Q: What does HSE06 give for Ti on Al's site in CuAu-ordered GaAlAs2 (space group P-4m2) (an ordered alloy)?
A: The d$_{NN}$(Ti–As) at q = -1 is 2.54 Å and the magnitude of the Ti displacement from its lattice site for defect charge -1 is 0.01 Å.